Calculated properties

AsB2In2P3 (P-4m2) was studied in r²SCAN, where its lowest zone-center optical phonon frequency (negative if imaginary) equals 35.10 cm^-1. Within PBEsol+SOC, IrTa (P4/mmm) (+0.5% [100] uniaxial strain) is found to have an electronic density of states near the Fermi level (within about 0.2 eV) of 0.761 states/eV per atom and an avg. Fermi velocity v_F of 6.062 10⁵ m/s. CoInIrSc (F-43m) was studied in HSE, where its enthalpy of formation equals -0.48 eV/atom. Within GGA-PBEsol, Ag3LiSSe3Ti (R3m) is found to have an atomic volume of 23.7 A^3/atom. Within SCAN+rVV10, AsBi2Ca4Cd2Sb (Cm) is found to have a calculated energy gap of 0.40 eV. Within PET-OMat-S+D3(BJ) (machine-learned potential), Mg3HgSe2Te2 (R3m) is found to have a stiffness matrix element C44 of 12.42 GPa, a Poisson's ratio (Voigt–Reuss–Hill average) of 0.356, an isotropic aggregate V_P of 3.526 km s⁻¹, a v_t (polycrystal) of 1.668 km s⁻¹ and a Debye temperature Θ_D from the average sound velocity of 180.2 K. Cd2SSeTeZn (Cc) was studied in r2SCAN+D4, where its calculated energy gap equals 1.47 eV. Within DFT-LDA, IrMoPtW (Pmmm) (remark: without LO-TO splitting) is found to have a highest optical phonon frequency at Γ of 190 cm^-1. Within GGA-PBEsol, HfLaN2 (R-3m) is found to have a stiffness matrix element C13 of 137.4 GPa, a stiffness matrix element C33 of 380.1 GPa, a stiffness matrix element C44 of 139.8 GPa, a direction-averaged ω_p of 5.380 eV, a ħω_p,ab of 5.612 eV and a free-carrier plasma energy in the c direction of 4.882 eV. GdMg10Y (C2/m) was studied in r²SCAN, where its electronic density of states near the Fermi level (within about 0.4 eV) equals 0.517 states/eV per atom, its spin polarisation near the Fermi level equals -1.57 %, its Γ-point frequency of the computational cell's topmost phonon branch equals 253.2 cm^-1, its maximum local spin moment equals 7.664 Bohr magnetons and its excess enthalpy over a mechanical mixture of Cmmm Mg5Y and Cmmm Mg5Gd equals -6.706 meV per atom. BrNaO6Ra2 (Fm-3m) (using the NaRa2O6I cell parameters) was studied in GGA-PBEsol (remark: doubtful), where its average high-frequency dielectric constant equals 4.078 and its long-wavelength refractive index n_∞ averaged over polarisation directions equals 2.019. In4PSb3 (Cm) was studied in r²SCAN, where its average distance d_avg from Sb to the 4 nearest atoms equals 2.816 Å and its average distance d_avg from P to the 4 nearest atoms equals 2.641 Å.